DFT results

[r2SCAN meta-GGA] Co2RhS4 in Imma: shear modulus of elasticity = 57 GPa, Young's modulus E = 146 GPa